Calculated properties

Crystal & System & Method & Remark & Result \\
\hline
CN on the (321) surface of molybdenum & - & optB88-vdW//rev-vdW-DF2 & the same calculation in rev-vdW-DF2 missed its lab check & formation energy (against CH4(g), NH3(g) and H2(g)) 0.37 eV \\
CH$_3$CHCHC on the (10$\bar{1}$5) surface of ruthenium & - & r²SCAN+rVV10//rev-vdW-DF2 & the same calculation in rev-vdW-DF2 missed its lab check & formation energy (against CH4(g) and H2(g)) 2.48 eV \\
oxygen vacancy (V_O) in low-density amorphous InGaZnO$_4$ (ρ = 5.53 g/cm³) & averaged over sites, Fermi level at E$_C$, chemical potential from ½O$_2$ & DFT-HSE06 & a learned potential made the glass; not checked against measurements; some of its traps are shallow in r2SCAN, and may ionise in a larger cell & formation energy (charge 0) 3.36 eV \\